Simulation summary

With HSE, we obtain for isolated H adatom on an unsupported 1T-PtSe2 monolayer (remark: such sites, shapes and spins missed their lab check) a total magnetic moment (spin only) in charge state +1 of 0.0 μ_B, a nearest-neighbor distance of the H atom (to Se) in the +1 charge state of 1.48 Å, a z(H) − z(outer atomic plane), charge state q = +1 of 1.39 Å, a Bader charge on H (q = +1) of -0.01 e, a total magnetic moment (spin only) in charge state 0 of 1 μ_B and a nearest-neighbor distance of the H atom (to Se) in the 0 charge state of 1.49 Å.
Calculations on interstitial H near the interface of SiO2 on Si(001) under 1.5% biaxial compression (5.7 Å inside a-SiO2 from interface 1, coordinated by 1 O (q = +1) or 1 Si (q = -1)) with HSE (remark: one site in one model) yield a net spin moment of the cell at charge +1 of 0.00 μ_B, a nearest-neighbor distance of the H atom, to O, charge state +1 of 1.052 Å and an IAO charge on the hydrogen atom (q = +1) of 0.39 e.
Calculations on an N vacancy near the interface of Si3N4 on Si(001) (2.1 Å into the amorphous Si3N4 from interface 1, at a site bonded to 3 Si) with HSE (remark: one site in one model) yield a net spin moment of the cell at charge 0 of 1 μ_B, a shortest Si···Si separation across the vacancy, charge state 0 of 2.40 Å and a largest Hirshfeld atomic magnetic moment, on Si, in charge state 0 of 0.42 μ_B.
With HSE, we obtain for Cd substituting for Ga in free-standing monolayer GaSe (remark: such sites, shapes and spins missed their lab check) a total magnetic moment (spin only) in charge state +1 of 0.0 μ_B, a nearest-neighbor distance of the Cd atom (to Se) in the +1 charge state of 2.53 Å, a Bader charge on Cd (q = +1) of 0.74 e, a total magnetic moment (spin only) in charge state 0 of 1 μ_B, a nearest-neighbor distance of the Cd atom (to Se) in the 0 charge state of 2.60 Å and a Bader charge on Cd (q = 0) of 0.59 e.
Calculations on O vacancy with added Cl near the amorphous Al2O3/amorphous InGaZnO4 interface (within non-crystalline InGaZnO4, 6.4 Å from interface no. 1) with HSE (remark: one site in one model) yield a net spin moment of the cell at charge +2 of 1 μ_B, a nearest-neighbor distance of the Cl atom, to Zn, charge state +2 of 2.462 Å, an IAO charge on the chlorine atom (q = +2) of -0.28 e and a largest Hirshfeld atomic magnetic moment, on O, in charge state +2 of 0.68 μ_B.
With HSE, we obtain for a Ge vacancy near the interface of coherently strained Si0.75Ge0.25 on a Si(001) substrate (3.4 Å from interface 1 on the Si0.75Ge0.25 side, at a site with 2 Ge and 2 Si nearest neighbours) (remark: one site in one model) a net spin moment of the cell at charge 0 of 0.00 μ_B and a shortest Ge···Ge separation across the vacancy, charge state 0 of 3.07 Å.
Calculations on an O vacancy with added N near the interface of SiO2 on Si3N4 (within non-crystalline Si3N4, 0.2 Å from interface no. 1) with HSE (remark: one site in one model) yield a net spin moment of the cell at charge +1 of 0.00 μ_B, a nearest-neighbor distance of the N atom, to N, charge state +1 of 1.576 Å and an IAO charge on the nitrogen atom (q = +1) of -0.74 e.
Calculations on an O vacancy with added 2 H near the interface of Si4O5N2 on Si(001) (within non-crystalline Si4O5N2, 0.3 Å from interface no. 1) with HSE (remark: one site in one model; the passivant doesn't stay bonded at the defect) yield a net spin moment of the cell at charge +2 of 0.00 μ_B.
With HSE, we obtain for Zn substituting for Sn in free-standing monolayer SnO (remark: such sites, shapes and spins missed their lab check) a total magnetic moment (spin only) in charge state +2 of 0.0 μ_B, a nearest-neighbor distance of the Zn atom (to O) in the +2 charge state of 1.86 Å, a Bader charge on Zn (q = +2) of 1.29 e, a total magnetic moment (spin only) in charge state +1 of 1 μ_B, a nearest-neighbor distance of the Zn atom (to O) in the +1 charge state of 1.97 Å and a Bader charge on Zn (q = +1) of 1.32 e.
Calculations on Mn on Hf's site in free-standing monolayer 1T-HfSe2 with HSE (remark: such sites, shapes and spins missed their lab check) yield a total magnetic moment (spin only) in charge state -2 of 5 μ_B, a nearest-neighbor distance of the Mn atom (to Se) in the -2 charge state of 2.74 Å and a Bader charge on Mn (q = -2) of 1.20 e.
With HSE, we obtain for N2 on S's site in free-standing monolayer 2H-MoS2 (remark: the same atoms are lower as another defect; such sites, shapes and spins missed their lab check) a total magnetic moment (spin only) in charge state +1 of 1 μ_B, a total magnetic moment (spin only) in charge state 0 of 2 μ_B and a total magnetic moment (spin only) in charge state -1 of 1 μ_B.
With r²SCAN+rVV10, we obtain for free-standing graphene with a single C vacancy (in a periodic sheet of 71 atoms) a total magnetic moment of 2 μ_B, a radius of the widest straight channel through the sheet (to the nuclei) of 1.40 Å, an out-of-plane buckling of 0.00 Å and a largest displacement of an atom as the defect relaxes of 0.20 Å.
With HSE, we obtain for an O vacancy with added H near the interface of amorphous Al2O3 on amorphous SiO2 (0.6 Å into the amorphous Al2O3 from interface 1) (remark: one site in one model) a net spin moment of the cell at charge -1 of 0.00 μ_B, a nearest-neighbor distance of the H atom, to Al, charge state -1 of 1.616 Å and an IAO charge on the hydrogen atom (q = -1) of -0.25 e.
With HSE, we obtain for Sb on Sn's site in free-standing monolayer 1T-SnSe2 (remark: such sites, shapes and spins missed their lab check) a total magnetic moment (spin only) in charge state -1 of 0.0 μ_B, a nearest-neighbor distance of the Sb atom (to Se) in the -1 charge state of 2.84 Å and a Bader charge on Sb (q = -1) of 1.12 e.
Calculations on an O vacancy with added S near the interface of amorphous HfO2 on amorphous InGa3Zn2O8 (0.7 Å into the amorphous InGa3Zn2O8 from interface 1) with HSE (remark: one site in one model) yield a net spin moment of the cell at charge 0 of 0.00 μ_B, a nearest-neighbor distance of the S atom, to Zn, charge state 0 of 2.223 Å and an IAO charge on the sulfur atom (q = 0) of -0.63 e.
With rev-vdW-DF2 on r²SCAN+rVV10 geometries, we obtain for one O2 molecule on free-standing monolayer 1H-WS2 with two S vacancies, one in each face and as close as they can be (at the equilibrium physisorption geometry) (remark: the molecule can also react with the sheet) a total magnetic moment of 2 μ_B.
With HSE, we obtain for a vacant N site near the interface of Si3N4 on both polar faces of GaN (a-Si3N4/GaN(0001) Ga-face, interface 1, 1.2 Å into the a-Si3N4, site bonded to 1 Ga and 2 Si) (remark: one site in one model) a net spin moment of the cell at charge +3 of 0.00 μ_B and a closest Si···Ga approach across the vacancy at charge state +3 of 3.67 Å.
Calculations on interstitial hydrogen near the HfO2/Si(001) heterointerface (7.9 Å into the Si from interface 2, the lower (001) face of Si against HfO2, bonded to 2 Si at charge +1, bonded to 1 Si at charge -1) with HSE (remark: one site in one model; its depth differs with its charge) yield a net spin moment of the cell at charge +1 of 0.00 μ_B, a nearest-neighbor distance of the H atom, to Si, charge state +1 of 1.593 Å and an IAO charge on the hydrogen atom (q = +1) of -0.13 e.
Calculations on an adatom of Sn on free-standing monolayer 2H-WSe2 with HSE (remark: such sites, shapes and spins missed their lab check) yield a total magnetic moment (spin only) in charge state +2 of 0.0 μ_B, a nearest-neighbor distance of the Sn atom (to Se) in the +2 charge state of 2.73 Å, a z(Sn) − z(outer atomic plane), charge state q = +2 of 1.86 Å, a Bader charge on Sn (q = +2) of 1.08 e, a total magnetic moment (spin only) in charge state +1 of 1 μ_B and a nearest-neighbor distance of the Sn atom (to Se) in the +1 charge state of 2.81 Å.
Calculations on vanadium on Zr's site in free-standing monolayer 1T-ZrS2 with HSE (remark: such sites, shapes and spins missed their lab check) yield a total magnetic moment (spin only) in charge state 0 of 1 μ_B, a nearest-neighbor distance of the V atom (to S) in the 0 charge state of 2.38 Å, a Bader charge on V (q = 0) of 1.73 e, a total magnetic moment (spin only) in charge state -1 of 2 μ_B, a nearest-neighbor distance of the V atom (to S) in the -1 charge state of 2.49 Å and a Bader charge on V (q = -1) of 1.60 e.
With HSE, we obtain for O vacancy with added N near the amorphous Al2O3/amorphous In3GaZn2O8 interface (within non-crystalline In3GaZn2O8, 0.4 Å from interface no. 1) (remark: one site in one model) a net spin moment of the cell at charge -1 of 0.00 μ_B, a nearest-neighbor distance of the N atom, to Ga, charge state -1 of 1.896 Å and an IAO charge on the nitrogen atom (q = -1) of -1.24 e.
Calculations on an O vacancy near the interface of orthorhombic Hf0.5Zr0.5O2(100) on amorphous SiO2 (0.7 Å into the orthorhombic Hf0.5Zr0.5O2 from interface 1, at a site bonded to 1 Hf + 1 Zr) with HSE (remark: one site in one model) yield a net spin moment of the cell at charge +1 of 1 μ_B, a closest Zr···Hf approach across the vacancy at charge state +1 of 3.62 Å and a largest Hirshfeld atomic magnetic moment, on Zr, in charge state +1 of 0.45 μ_B.
With HSE, we obtain for the intralayer interstitial C_i in unsupported monolayer InSe (remark: the same atoms are lower as another defect; such sites, shapes and spins missed their lab check) a total magnetic moment (spin only) in charge state +2 of 0.0 μ_B, a nearest-neighbor distance of the C atom (to Se) in the +2 charge state of 1.99 Å, a Bader charge on C (q = +2) of -0.95 e, a total magnetic moment (spin only) in charge state +1 of 1 μ_B, a nearest-neighbor distance of the C atom (to Se) in the +1 charge state of 1.92 Å and a Bader charge on C (q = +1) of -0.96 e.
With HSE, we obtain for H_i at the Si3N4/Al0.25Ga0.75N interface for both polarities of Al0.25Ga0.75N (3.6 Å into the Al0.25Ga0.75N from interface 1, the metal face, (0001), of Al0.25Ga0.75N against Si3N4, bonded to 1 N at charge +1, bonded to 1 Al + 2 Ga at charge -1) (remark: one site in one model) a net spin moment of the cell at charge +1 of 0.00 μ_B, a nearest-neighbor distance of the H atom, to N, charge state +1 of 1.011 Å and an IAO charge on the hydrogen atom (q = +1) of 0.25 e.